Calculated properties

crystal  space group  system  method  remark  bulk modulus B [GPa]  measured
rhombohedral Al3Ga2Sb3As2  R3m  -  PET-OMat-S (machine-learned potential)  -  52  -
HgZn3O4  P3m1  -  MACE-MPA-0 (machine-learned potential)  -  108  -
Lu2In3Zn3  Pmm2  -  PET-OMAD-S (machine-learned potential)  -  67  -
PtNi3Ge4  Pm  -  PET-OMat-S (machine-learned potential)  -  132  -
MgZnSe2  P3m1  -  vdW-DF2  -  42  -
tetragonal CrTi3MoN5  I4mm  -  PET-OMat-S (machine-learned potential)  not the ground state  267  -
LaRe3Si2  P6/mmm  -  SevenNet-l3i5 (machine-learned potential)  doubtful: it relaxed to a cell whose proportions differ from the given one's by over 8%  208  -
rhombohedral Li2Mg2CO  R3m  -  MACE-MPA-0+D3(BJ) (machine-learned potential)  -  92  -
antifluorite K2O  Fm-3m  -  PET-OMAD-S (machine-learned potential)  -  31  -
trigonal HgCd2Te3  P3m1  -  PBE+D3  -  37  -
wurtzite GaAs  P6_3mc  in the AlAs lattice  DFT (PBEsol)  -  66  unstrained GaAs (F-43m): bulk modulus 76 GPa (polycrystal, 298 K)
cubic ZrSi  Fm-3m  -  r2SCAN meta-GGA  -  116  -
monoclinic ZrW4Ti3Si8  Pm  -  MACE-MPA-0 (machine-learned potential)  doubtful: it relaxed to a cell whose proportions differ from the given one's by over 8%  171  -
cubic AlSb  F-43m  -  DFT (PBEsol)  -  54  bulk modulus 58.2 GPa (zincblende)
BiSe3  P4/mmm  -  PBE+D4  -  65  -
L12 TiCo3  -  -  PET-OMat-S (machine-learned potential)  -  177  -